Computed values

- Ga4P3Sb in P3m1: LDA volume 21.4 Å³/atom
- tetragonal RbLiTeO4 in I-4, No. 82: PBEsol bulk modulus 24 GPa
- tetragonal CaCo2B2N in I4/mmm, No. 139: r²SCAN magnetic moment 0.16 μB/atom
- rhombohedral Sr2AuP in R-3m, No. 166: PET-MAD-S 1.6 (machine-learned potential) formation energy -1.02 eV/atom
- PtCo4Pd in P2/m: PBEsol longitudinal speed of sound in a polycrystal 5.629 km/s, transverse speed of sound in a polycrystal 3.041 km/s, elastic Debye temperature 439.4 K
- tetragonal CdZnSi2As4 in I-4, No. 82, ε_biax = +2% in the (100) plane: HSE06 (remark: without LO-TO splitting) highest zone-center phonon 390 cm-1
- tetragonal Co2Ni4In2BC in I4/mmm, No. 139, in the Ir2Ni4In2BC lattice: r²SCAN mean distance to the nearest neighbour 2.118 Å, mean distance from the Co site to its 2 nearest neighbours 2.018 Å
- orthorhombic RbNa2AgO2 in Pnnm, No. 58: vdW-DF3-opt2 volume 18.9 Å³/atom
- wurtzite CdTe in P63mc, +1.5% shear strain between [11-20] and [1-100]: bond-order (force field) energy relative to the unstrained cell 0.379 meV/atom, shear stress 0.231 GPa
- orthorhombic In3AlPAs3 in Pmm2, No. 25, at 2 GPa: r²SCAN+SOC volume 25.5 Å³/atom
- monoclinic Ni3CuPt2 in C2/m, No. 12: r²SCAN density of states within about 0.4 eV of the Fermi level 0.895 states/eV per atom, spin polarisation near the Fermi level -57.52 %, highest zone-centre vibration of the computed cell 248.6 cm⁻¹, largest spin moment on one atom 0.867 μB, energy of mixing from NiPt and NiCu in the R-3m structure 20.29 meV/atom
- trigonal Rb3Cl2Br in P-3m1, No. 164: HSE06 volume 38.7 Å³/atom